First-principles data

At the RPBE level, a pseudomorphic Re film on V(110) (remark: the same calculation in r2SCAN+rVV10 missed its lab check on wetting) shows an energy per atom to add monolayer 1 from the unstrained bulk metal (negative if it wets) of -0.26 eV, an energy per atom to add monolayer 2 from the unstrained bulk metal of 0.48 eV, an energy per atom to add monolayer 3 from the unstrained bulk metal of 0.25 eV, a change in surface energy from the first monolayer, against the bulk metal of -0.64 J/m², a binding energy per atom of the first monolayer against free atoms (positive if bound) of 7.30 eV and an energy per atom to bury the first monolayer under the substrate's top layer of -0.14 eV.
At the LAK + Boltzmann transport level, N adatom on bcc Mo(211), one per surface cell (in-plane cell area 146 Å²) (remark: the same calculation in r2SCAN missed its lab check) shows a diffuseness 1 - p of electron scattering (share of drift momentum lost, 0 if specular) of 0.557, an added resistivity times thickness per surface of a thick film (averaged over current directions) of 6.61 μΩ cm nm, an added resistivity times thickness per surface of a thick film (current along [1-1-1]) of 5.87 μΩ cm nm, an added resistivity times thickness per surface of a thick film (current along [01-1]) of 7.34 μΩ cm nm, a diffuse-scattering cross-section per defect of 28.2 Å² and a rise in resistivity times thickness over the clean surface's, scaled to one defect per nm² of 3.34 μΩ cm nm.
At the r2SCAN (VASP) level, S on Si's site at the double Shockley stacking fault (6,2) on (0001) in SiC (P63mc) (4H, Zhdanov notation read toward the Si face, charge state 0, relative to the same defect on the bulk cubic site) (remark: not checked against measurements; a lower structure may be missing) shows a site energy (0.9 Å from the fault's middle towards the anion face, in cubic stacking) of -0.133 eV, a site energy (1.6 Å from the fault's middle towards the cation face, in cubic stacking) of -0.140 eV, a site energy (3.5 Å from the fault's middle towards the anion face, in cubic stacking) of -0.087 eV, a site energy (4.1 Å from the fault's middle towards the cation face, in cubic stacking) of -0.145 eV and a site energy (13.5 Å from the fault's middle towards the anion face, in hexagonal stacking) of 0.024 eV.
According to DFT-r2SCAN, a free-standing 1.65 nm diameter [010] nanowire of NiSi (Pnma) (longitudinal transport at 300 K, one 60-atom Ni30Si30 unit per period) (remark: not checked against measurements; partly reconstructed from the ideal cut) has a ballistic conductance of 14.8 G₀, a ballistic conductance per cross-sectional area of 0.538 ×10¹⁵ S/m², a ratio to the bulk's ballistic conductance per area of 0.950 and a ratio to the bulk's conductivity (at the same constant relaxation time) of 0.662.
At the r2SCAN+rVV10 level, the reaction Si-O + HF → Si-F + H-O of one molecule with one Si-O bond in amorphous SiOCN with 11 at.% H (Si40O40N18C10H14 model) (lowest obtained in a survey of bonds of the same type) (remark: this method missed its lab check on reaction energies; the glass is a bond-switching model) shows a reaction energy (from the free gas and the empty glass, negative if favourable) of -1.44 eV.
At the ωB97M-V//ωB97X-D3(BJ) level, gaseous BF3(SMe2) (name: (dimethyl sulfide)trifluoroboron) (remark: not checked against measurements) shows a vertical ionization energy of 10.46 eV, an adiabatic ionization energy (the cation is in loosely held pieces) of 8.83 eV and an adiabatic electron affinity (the anion is in loosely held pieces) of 0.32 eV.
At the ωB97M-V//ωB97X-D3(BJ) level, gaseous RuCl4 (name: ruthenium tetrachloride) (remark: a ground state's spin is unsure) shows an electronic energy of the quintet relative to the singlet of 0.31 eV and an electronic energy of the triplet relative to the singlet of 0.34 eV.
At the r2SCAN+rVV10 level, Pca21-phase Hf0.5Zr0.5O2 doped with 6.25% Gd and 6.25% Sc (cation-site basis) and containing 3.12% compensating O vacancies (O-site basis) (unstressed, disorder represented by a single Hf14Zr14Gd2Sc2O62 quasirandom cell) (remark: the polar phase is strongly distorted) shows a mean Born effective charge of Gd of 4.01 e, a mean Born effective charge of Hf of 5.18 e, a mean Born effective charge of Zr of 5.29 e, a mean Born effective charge of Sc of 3.96 e and a mean Born effective charge of O of -2.62 e.
At the rev-vdW-DF2//r2SCAN+rVV10 level, the reaction GeCl4(g) → GeCl3* + Cl* (dissociative adsorption; the two halves go to facing atoms of two dimer rows) at whichever two nearby dimer atoms give the lowest path (bare Ge and bare Ge) on 2×1-reconstructed clean Ge(001) (surface cell area 2.56 nm²) (remark: r2SCAN+rVV10 missed its lab check on barriers; a barrierless path may exist) shows an activation barrier (from the adsorbed state) of 0.16 eV, a transition-state energy (relative to the separated reactants) of -0.27 eV, a reverse barrier of 1.67 eV and an overall barrier (largest rise from any state to a later one) of 0.16 eV.
At the rev-vdW-DF2//r2SCAN+rVV10 level, Si(nPr)Cl3 adsorbed on β-Si3N4(0001) with 6.0 NH2 and 6.0 NH per nm² (associative (non-dissociative) adsorption at 0.67 nm⁻²) (remark: not checked against measurements) shows an adsorption energy (negative if bound) of -0.48 eV.
At the LAK + Landauer transport level, Cu at the Σ11 [1-10] symmetric tilt grain boundary with (113) boundary plane in fcc Rh (taking the place of rhodium atoms, 1.19 solute atoms per square nanometre) (remark: the same calculation in r2SCAN missed its lab check on pure metals' clean boundaries; may not be converged) shows a specific resistance added to the clean boundary's of 0.036 fΩ m², a specific resistance of 0.222 fΩ m², a mean electron reflection probability of 34.6 % and a Landauer conductance per area of 1.556 ×10¹⁵ S/m².
According to optB88-vdW//rev-vdW-DF2, CH3Cl/δ-Ni2Si(100) (Ni-terminated, axes b < a < c) (remark: the same calculation in rev-vdW-DF2 missed its lab check) has an adsorption energy (negative if bound) of -0.80 eV and a formation energy (against CH4(g), HCl(g) and H2(g)) of 0.03 eV.
According to DFT-r2SCAN, P on N's site next to interstitial F in wurtzite GaN (P63mc) (charge +1, atom: P with 1 F at 1.68 Å and 3 Ga at 2.20 to 2.22 Å, part of the defect) has a Bader charge of P (ground state) of -0.09 e.
According to HSE06-D3(BJ)//r2SCAN+rVV10, tricarbonyl(1,3-cyclohexadiene)ruthenium adsorbed on amorphous Ta2O5 surface bearing 4.7 OH groups per nm² (1.27 nm² surface unit cell) (remark: not checked against measurements; one patch of a glass that a learned potential made; the slab has a lower form) has a molecular adsorption energy (negative if bound) of -1.29 eV.
According to rev-vdW-DF2, Ni(100) with adsorbed HfCl4 and no other surface species or termination layer (associative (non-dissociative) adsorption at 1.04 nm⁻²) has a shortest bond from adsorbate Hf to surface Ni of 2.30 Å.
At the LAK on r2SCAN geometries level, an O atom (bonded to 1 In and 3 Zn; 3.76 Å from the defect) at an O vacancy (charge 0; the missing O was bonded to 1 In, 1 Ga and 2 Zn; nearest metals In at 1.5 Å, Ga at 1.8 Å, Zn at 2.2 Å, Zn at 2.7 Å and Ga at 3.5 Å) in InGaZnO4 (amorphous, quench rate = 3 K/ps) (remark: such values missed their lab check; a learned potential made the glass; includes a lasting rearrangement of the glass; the sign means little, as η is near 1) shows a quadrupole coupling C_Q of ¹⁷O of 1.91 MHz.
According to r2SCAN-D4//ωB97X-D3(BJ), the gas-phase dissociation PtOF → PtF + O (remark: not checked against measurements; a ground state's spin is unsure) has a bond dissociation energy at 0 K of 4.92 eV.
According to RPBE, the (431) twin boundary in θ-CuAl2 (remark: not checked against measurements) has a work of separation of 1.68 J/m².
According to LAK on r2SCAN geometries, an O atom (bonded to 3 In and 1 Zn at 2.07 to 2.23 Å) in amorphous oxide of In and Zn in the atomic ratio 1:1 (quenched sample no. 4, free of defects) (remark: such values missed their lab check; a learned potential made the glass) has a quadrupole coupling C_Q of ¹⁷O of 3.16 MHz.
According to DFT-HSE06, interstitial P in HfZrO4 (P-1) (an ordered alloy) (remark: a lower state may be missing; an unsure finite-size correction; the host's gap may be too narrow; this method missed its lab check) has a transition level above valence band (+5/+3) of 1.92 eV and a transition level below conduction band (+5/+3) of 3.53 eV.
According to r2SCAN on HSE06 geometries, B replacing Ge in α-quartz GeO2 (P3121) (charge 0, spin 1/2, about C1 symmetry, nucleus: Ge with 4 O at 1.73 to 1.78 Å, 1.78 Å from the atom with the most spin) has a net spin on the atom (in its Voronoi cell) of -0.009 electrons.
According to DFT-r2SCAN, an O vacancy complexed with F replacing O in monoclinic Ga2O3 (lowest-energy configuration for each charge state) (remark: not checked against measurements) has a lowest principal value of the elastic dipole (positive if it expands the crystal) (charge +1, Fermi level at the valence band top) of -9.3 eV, a middle principal value of the elastic dipole (positive if it expands the crystal) (charge +1, Fermi level at the valence band top) of -1.0 eV and a highest principal value of the elastic dipole (positive if it expands the crystal) (charge +1, Fermi level at the valence band top) of 1.7 eV.
According to PBE0-D3(BJ)//ωB97X-D3(BJ), the gas-phase ligand exchange IrCp(CO)2 + AlCl3 → IrCl(CO)2 + AlCpCl2 (remark: not checked against measurements) has a reaction enthalpy at 298 K of 141.5 kJ/mol.
According to transition-state theory on optB88-vdW//r2SCAN+rVV10, the reaction [C4H12NSi]* + Ru(C6H6)(chd) → [C4H12NSi]Ru(C6H6)* + chd (Ru(C6H6)(chd) = (benzene)(1,3-cyclohexadiene)ruthenium) at a full inhibitor layer of bis(dimethylamino)dimethylsilane (bound by SiMe2(NMe2)2 + H* → SiC4H12N* + C2H7N; 2.1 per nm²) on amorphous SiO2 surface bearing 4.1 OH groups per nm² (A = 1.45 nm², P = 10 Pa) (remark: not checked against measurements; from a constrained structure, not a true saddle; one patch of a glass that a learned potential made; the slab has a lower form; the true top may be higher; with estimated vibrations) has a log10 of the rate constant of the reaction from the adsorbed state in s⁻¹ (250 °C) of -18.0.